{"compound": "tetragonal GeIn₂MgN₄ (1 1 0) surface", "space_group": "I4̄2m", "method": "r²SCAN", "surface energy [J/m²]": 1.7}
{"compound": "tetragonal Bi₂GaIn (1 0 0) surface", "space_group": "I4̄2d", "method": "r2SCAN+rVV10", "surface energy [J/m²]": 0.6}
{"compound": "rhombohedral Ba₃NiO₄ (112̄0) surface", "space_group": "R3̄c", "method": "r2SCAN+rVV10", "surface energy [J/m²]": 0.9}
{"compound": "BaPbTi2O6", "space_group": "Amm2", "system": "(102) surface", "method": "r²SCAN", "surface energy [J/m²]": 1.1}